DFT results

Within PET-MAD-S 1.6 (machine-learned potential), a neutral W vacancy in TaW (Pm-3m) (32-atom cell, W-rich) is found to have an E_form of 2.6 eV.
Within r²SCAN, a neutral missing In atom (next to 2 As and 2 P) in orthorhombic AsIn4P2Sb (Amm2, no. 38) (32-atom host supercell, chemical potentials taken from the elemental phases) is found to have an E_form of 4.0 eV.
Within PBEsol, a neutral Ge-on-C antisite (site 3 of 3) in Si6C5Ge (Pmm2) (48-atom cell, from the pure elements) is found to have an E_form of 3.0 eV.
Within PBEsol, a neutral In-on-As antisite in In2PAs (I-42d) (32-atom cell, from the pure elements) is found to have an E_form of 2.0 eV.
A neutral missing Mo atom (site 2 of 2) in orthorhombic Mo2NbSe8W (Pmm2, no. 25) (24-atom host supercell, chemical potentials taken from the elemental phases) was studied in MACE-MPA-0 (machine-learned potential) (remark: doubtful: it includes the strain energy of another functional's geometry), where its E_form equals 3.9 eV.
A neutral C vacancy (next to 2 C and 2 Si) in C3Si (P-4m2) (under +1% of biaxial strain in the (001) plane, 32-atom cell, Si-rich) was studied in SevenNet-0 (machine-learned potential), where its E_form equals 0.9 eV.
A neutral Cu interstitial in PbGeSi14 (P-42m) (32-atom cell, from the pure elements) was studied in PET-OMAD-S (machine-learned potential), where its E_form equals 1.4 eV.
Within optB88-vdW, a neutral S vacancy in ZrSSe (P-6m2) (24-atom cell, from the pure elements) (remark: doubtful: it includes the strain energy of another functional's geometry) is found to have an E_form of 2.3 eV.
Within r2SCAN+rVV10, a neutral missing Al atom in rhombohedral ordered Ga0.5Al0.5P (R3m, no. 160) (28-atom host supercell, chemical potentials taken from the elemental phases) is found to have an E_form of 3.4 eV.
Within r²SCAN, a neutral O interstitial in KFeCl4 (P21/c) (24-atom cell, from the pure elements) is found to have an E_form of 0.7 eV.
A neutral missing Ga atom (site 1 of 3) in trigonal ordered In0.25Ga0.75Se (P3m1, no. 156) (32-atom host supercell, chemical potentials taken from the elemental phases) was studied in PBE+D3 (remark: doubtful: it includes the strain energy of another functional's geometry), where its E_form equals 2.5 eV.
Within LDA, a neutral Bi antisite on the Te site (next to 3 Bi) in rhombohedral BiSbSnTe4 (R3m, no. 160) (28-atom host supercell, chemical potentials taken from the elemental phases) (remark: doubtful: it includes the strain energy of another functional's geometry) is found to have an E_form of 0.5 eV.
A neutral missing In atom in rhombohedral ordered Sc0.75In0.25N (R-3m, no. 166) (32-atom host supercell, chemical potentials taken from the elemental phases) was studied in MACE-MPA-0+D3(BJ) (machine-learned potential), where its E_form equals 2.9 eV.
A neutral S vacancy in a sheet of WS2 (36-atom cell, S-rich) was studied in PET-OMat-S (machine-learned potential), where its E_form equals 3.0 eV.
Within PBEsol, a neutral missing Sb atom in tetragonal La2Sb (I4/mmm, no. 139) (Sb-rich limit, 30-atom supercell) is found to have an E_form of 4.3 eV.
Within SCAN, a neutral missing O atom (next to 6 Mg) in cubic CuMg3O4 (Pm-3m, no. 221) (32-atom host supercell, chemical potentials taken from the elemental phases) (remark: doubtful: it includes the strain energy of another functional's geometry) is found to have an E_form of 7.3 eV.
A neutral As antisite on the Sb site in trigonal As2GaIn2Sb (P3m1, no. 156) (24-atom host supercell, chemical potentials taken from the elemental phases) was studied in PBEsol+D3(BJ) (remark: doubtful: it includes the strain energy of another functional's geometry), where its E_form equals 0.1 eV.
A neutral missing Al atom in rhombohedral lanthanum aluminum oxide (40-atom host supercell, chemical potentials taken from the elemental phases) was studied in PBEsol, where its E_form equals 12.4 eV.
Within PBE, a neutral Al vacancy (site 1 of 2) in GaAlN2 (Cm) (under -3.6% of biaxial strain in the (100) plane ({0001} on the underlying hexagonal axes), 32-atom cell, from the pure elements) is found to have an E_form of 8.8 eV.
Within r2SCAN+rVV10, a neutral Nb vacancy in Nb2CAs MAX phase (P63/mmc) (32-atom cell, from the pure elements) is found to have an E_form of 3.4 eV.
A neutral missing Al atom (next to 6 Al, 2 Cu, 3 Mo and 1 Ta) in monoclinic Al6Cu2Mo2Ta (Cm, no. 8) (33-atom host supercell, chemical potentials taken from the elemental phases) was studied in PBE, where its E_form equals 2.2 eV.
Within PBE, a neutral missing Sn atom in rhombohedral KO3RbSn2 (R-3m, no. 166) (28-atom host supercell, chemical potentials taken from the elemental phases) is found to have an E_form of 3.9 eV.
A neutral Hg vacancy (3-fold site) in Hg2PBr (R3m) (28-atom cell, from the pure elements) was studied in PBE, where its E_form equals 1.5 eV.
Within PBEsol, a neutral Sn vacancy in rutile SnO2 (P42/mnm) (24-atom cell, Sn-rich) is found to have an E_form of 12.6 eV.